Simulation summary

Pt5Sn (C2/m), (100) surface, 8.3 Å film / r²SCAN / γ_surf: 1.8 J/m²